First-principles data

wurtzite aluminium nitride (P63mc), phosphorus dopant on an aluminum site, growth conditions giving the lowest defect formation energy | r2SCAN with HSE06 band edges | energy of formation for net charge +2 with the electron chemical potential at the VBM -4.40 eV | energy of formation for net charge +1 with the electron chemical potential at the VBM 0.37 eV | energy of formation for net charge 0 with the electron chemical potential at the VBM 3.76 eV | energy of formation for net charge -1 with the electron chemical potential at the VBM 8.66 eV | energy of formation for net charge -2 with the electron chemical potential at the VBM 13.36 eV | energy of formation for net charge -3 with the electron chemical potential at the VBM 19.02 eV
C18H15CrNO3 (P-1), S on O's site, site 2i at 0.41 0.1 0.03, in equilibrium with the phases into which the crystal would decompose | r2SCAN+rVV10 with HSE06 band edges | energy of formation for net charge +1 with the electron chemical potential at the VBM 1.26 eV | energy of formation for net charge 0 with the electron chemical potential at the VBM 0.96 eV | energy of formation for net charge -1 with the electron chemical potential at the VBM 5.22 eV
orthorhombic BaAl4S7 (Pmn21), silicon dopant on an aluminum site, 4b lattice site, (x, y, z) = (0.12, 0.67, 0.4), growth limit where this defect forms most easily | r2SCAN with HSE06 band edges | energy of formation for net charge +1 with the electron chemical potential at the VBM -1.75 eV | energy of formation for net charge 0 with the electron chemical potential at the VBM 1.22 eV | energy of formation for net charge -1 with the electron chemical potential at the VBM 4.64 eV
theta-aluminum(III) oxide, silicon dopant on an aluminum site, Wyckoff position 4i (0.09, 0, 0.3), at the chemical potential limit that most favours the defect | r2SCAN with HSE06 band edges (remark: further charges may be stable) | energy of formation for net charge +1 with the electron chemical potential at the VBM -3.48 eV | energy of formation for net charge -1 with the electron chemical potential at the VBM 8.99 eV